Computed values

HSE06 on r2SCAN geometries predicts that a Ga atom (bonded to 4 O; to 5 O without the defect; 3.36 Å from the defect) at an O vacancy (charge 0; the missing O was bonded to 3 In and 1 Zn; nearest metals In at 2.2 Å, In at 2.3 Å, Zn at 2.4 Å, Zn at 3.2 Å and Zn at 3.2 Å) in amorphous In-Ga-Zn oxide (In:Ga:Zn = 2:1:3) (remark: such values missed their lab check; a learned potential made the glass; it may ionize in a larger cell; includes a lasting rearrangement of the glass) has a ⁷¹Ga NMR quadrupolar coupling parameter C_Q of 19.7 MHz.
DD-RSH-CAM gives P_{i} in sinoite (Si2ON2) (remark: a lower state may be missing; the host's gap may be too wide; this method missed its lab check) a (3-/1-) CTL below the CBM of 1.77 eV.
r2SCAN meta-GGA gives Nb [Im-3m] (in tension along [111], other stresses relaxed) (remark: past the first instability in r2SCAN) a lowest vibrational frequency of a small supercell strained 30% in tension (rigid translations removed, imaginary shown as negative) of 1.19 THz and a lowest vibrational frequency of a small supercell strained 32.5% in tension (rigid translations removed, imaginary shown as negative) of -0.66 THz.
r2SCAN+rVV10 predicts that the etch step (*O)2SiF2 + HCl(g) → (*O)SiClF2 + *OH (HCl breaking the Si-O back bond; once the site has reacted with 1 HF) on α-quartz SiO2(10-10) with 7.6 vicinal silanols per nm² (1.31 nm² cell) (remark: this method missed its lab check on barriers) has an intrinsic activation barrier (referenced to the adsorbed reactants) of 1.46 eV, an E(TS) − E(separated reactants) of 1.07 eV and a back-reaction barrier of 0.77 eV.